{"formula": "Nb₂Ta₂GeSi", "sg": "P4mm, No. 99", "xc": "PBEsol", "DOS within ~0.2 eV of EF [states/eV per atom]": 0.499}
{"formula": "CoSi", "sg": "C2/m, No. 12", "case": "cell parameters taken from PtSi", "xc": "LDA (VWN)", "DOS within ~0.2 eV of EF [states/eV per atom]": 0.817, "mean magnitude of the group velocity on the Fermi surface [10⁵ m/s]": 3.426}